Q: What does DFT-HSE06 give for tetragonal Ag3Zn2F7 (I4/mmm)?
A: The calculated bandgap is 3.22 eV.